Simulation summary

Compound & Symmetry & System & Theory & Remark & Result \\
\hline
GaAl2N3 & - & (010) film, about 14 Å thick ({110} on the underlying cubic axes), with Y for the outermost Al & PBEsol & - & ionization energy 2.95 eV \\
AlCu & R-3m & (11-20) surface, 7.0 Å film & LDA & - & work function Φ 4.46 eV \\
SrAg$_{2}$ & - & (110)-cut slab, thickness ~8 Å, Zn replacing the outermost Ag atoms & PBEsol & doubtful & DOS within ~0.2 eV of E$_{F}$ 0.499 states/eV per atom \\
trigonal MgZnSe$_{2}$(11$\bar{2}$0) surface & P3m1 & 4.1 Å thick layer & LDA & - & computed direct gap E$_{g}$,dir 2.805 eV \\
monoclinic VCo$_{2}$NiSi$_{2}$ & P2$_{1}$/m & - & MACE-MPA-0 (machine-learned potential) & - & compression modulus 195 GPa \\
orthorhombic WGeSi(001) surface & Cmcm & 11.5 Å thick layer & PET-OMat-S (machine-learned potential) & - & surface energy per unit area 1.65 J/m2 \\
tetragonal NaLiGaH$_{2}$ & I4mm & Zn replacing Ga (Zn$_{\mathrm{Ga}}$), substituted fraction x = 1/5 & PBE & - & substitution energy 0.23 eV \\
hexagonal MoSSe & P6$_{3}$mc & two-dimensional structure, thickness 1 layer & AM05 & doubtful & ionization energy 5.20 eV \\
trigonal InGa$_{2}$As$_{2}$Sb(11$\bar{2}$0) surface & P3m1 & 8.5 Å thick layer & LDA & - & ionization energy 5.00 eV \\
Cd5ZnSSe5 & Pm & neutral Cd vacancy (site 5 of 5), 24-atom cell & PBE & - & mean radial shift ⟨Δr⟩ of the defect's first neighbours (negative if inward) -0.109 Å; maximum atomic displacement in the host lattice 0.174 Å \\
In3GaSb4 & P-43m & - & PET-OMAD-S (machine-learned potential) & - & E$_{form}$ -0.08 eV per atom \\
monoclinic Zr$_{2}$SnPtS$_{8}$ & C2/m & - & r2SCAN & - & E$_{form}$ -1.08 eV per atom \\
monoclinic Ta$_{4}$Nb$_{2}$AsPC$_{4}$ & Cm & - & WC & - & DOS within ~0.4 eV of E$_{F}$ 0.500 states/eV per atom; alloy formation enthalpy from the Pm parent compounds Ta$_{2}$NbPC$_{2}$ and Ta$_{2}$NbAsC$_{2}$ -0.711 meV atom⁻¹ \\
rhombohedral Y$_{2}$Ni$_{2}$BiSb(11$\bar{2}$0) surface & R3m & 4.5 Å thick layer & PBEsol & - & E$_{vac}$ − E$_{CBM}$ 3.19 eV \\
orthorhombic Cs$_{2}$NF(100) surface & Imm2 & 3.7 Å thick layer & PET-MAD-S 1.6 (machine-learned potential) & - & surface energy per unit area 0.09 J/m2 \\
half-Heusler HfPtGe & - & - & PET-MAD-S 1.6 (machine-learned potential) & - & V/N 19.1 Å^3/atom \\